First-principles data

crystal & symmetry & case & theory & remark & result \\
\hline
α-quartz silicon dioxide & - & Zn hopping between interstitial positions, net charge 0 & HSE06 & this method missed its lab check & barrier height for migration in the [0 0 1] direction 0.08 eV \\
BN & - & F migration by the interstitial mechanism, zinc-blende, charge -1 & RPA+ on HSE06's orbitals & r2SCAN's barrier changed by -0.42 eV from the smaller supercell to the larger, so it may not be converged in the cell's size; r2SCAN's value in the smaller cell, where this and the later corrections are taken, differs from the larger cell's by 0.39 eV; this method missed its lab check & three-dimensional diffusion barrier 1.20 eV \\
In6WO12 & R-3 & O vacancy diffusion, ion charge: -2, path: the easiest & r2SCAN on a learned potential's paths & - & migration barrier Em 0.98 eV \\
Y2O3 & Ia-3 & Sn migration by the interstitial mechanism, bixbyite, charge +4 & HSE06 & - & three-dimensional migration energy 1.77 eV \\
InP (indium(III) phosphide) & - & B hopping between interstitial positions, triply positive & CCSD(T) embedded in RPA+ & The lowest form's or the saddle's largest moves, in the smaller cell and then in HSE06, add up to over 0.8 Å, so HSE06's value is less sure & three-dimensional diffusion barrier 1.19 eV \\
AlN (aluminum nitride) & - & N vacancy diffusion, triply positive & CCSD(T) embedded in RPA+ & not checked against measurements & E_mig for a single NN jump of 3.07 Å 3.04 eV \\
LaSi3N5 & P212121 & La migration by the vacancy mechanism, charge: 3, path: the easiest & r2SCAN on a learned potential's paths & - & migration barrier Em 3.28 eV \\
BaAgScTe2Se & Cmcm & Ag hopping between interstitial positions, ion charge: 1, path: the easiest & r2SCAN+rVV10 on a learned potential's paths & - & migration barrier Em 0.50 eV \\
Ga2O3 & - & Sn migration by the interstitial mechanism, β-phase, charge +4 & HSE06 & r2SCAN's barrier changed by +0.36 eV from the smaller supercell to the larger, so it may not be converged in the cell's size; In r2SCAN a form with the displaced host atom further from the guest, or the host further rearranged, lies up to 0.5 eV below the lowest compact form; r2SCAN's value in the smaller cell, where this and the later corrections are taken, differs from the larger cell's by 0.36 eV; this method missed its lab check & barrier height for migration in the [0 0 1] direction 1.06 eV \\
GaAs (gallium(III) arsenide) & - & V_As-mediated Te_As diffusion, doubly positive & RPA+ on r2SCAN's orbitals & The guest and the vacancy have formal charges of one sign, so they may repel, and be kept together only by the definition; The lowest form's or the saddle's largest moves, in the smaller cell and then in HSE06, add up to over 0.8 Å, so HSE06's value is less sure; this method missed its lab check & three-dimensional diffusion barrier 2.73 eV \\
ZrO2 & - & H migration by the interstitial mechanism, monoclinic, charge +1 & RPA+ on HSE06's orbitals & this method missed its lab check & migration energy within the (1 0 0) plane 0.52 eV \\
NbAs & I41md & As migration by the interstitial mechanism, path: the easiest & r2SCAN on a learned potential's paths & - & migration barrier Em 0.39 eV \\